First-principles data

At the HSE06@PBE level, a 2D slab of Bi₂Sb₂SeSTe₄ shows an electron affinity of 4.26 eV.

According to DFT (PBE), the (111) surface of Nb (Im-3m) (17.9 Å film) has a calculated band gap of 0.00 eV. Experiment gives bulk Nb (Im-3m) a band gap of 0 eV (a metal, no gap).

According to HSE06@PBE, a 2D slab of In₂SeS (P6₃mc) (1 layer) has a calculated band gap of 2.47 eV.

At the DFT (PBEsol) level, Ti₂N₂O(1 1 0) surface (Cmc2₁) (10.3 Å film) shows a mean distance to the nearest neighbour of 1.822 Å, a distance between the film's outermost nuclei of 8.382 Å and a shortest distance between two atoms of 1.758 Å.

At the DFT (r2SCAN) level, the (0 1 0) surface plane of lautite (CuAsS) (5.7 Å film) (remark: doubtful: it includes the strain energy of another functional's geometry) shows a surface energy of 0.46 J/m².

At the DFT (PBEsol) level, ilmenite-type LiNbO3 (R-3) shows a static permittivity of 21.7. Measurements on LiNbO3 (R3c) find a static permittivity of 28 (single crystal, 298 K, component along modulating field).

At the TPSS level, bismuth niobate (Pmn2₁) shows a hole mass (harmonic mean over directions) of 1.423 m_e.

At the DFT (PBEsol) level, Co₂Fe(0001) surface (P3̄m1) (12.1 Å film) shows a work function of 5.16 eV.

At the DFT (PBE) level, a 2D slab of PtP₂SnSe₆ (C2) (2 layers) shows a calculated smallest direct gap of 0.828 eV.

At the DFT (PBE) level, magnesium metasilicate(1 0 0) surface (C2/m) (6.3 Å film) shows a surface energy of 0.11 J/m².

According to rev-vdW-DF2, a sheet of ReAg2Cl6 (R-3) (1 layer) has an ionization potential of 6.39 eV.

According to DFT (r2SCAN), neutral Vac(Ce) in Co₂CeSi₂ (I4/mmm) (25-atom cell, from the pure elements) has a defect formation energy of 4.35 eV.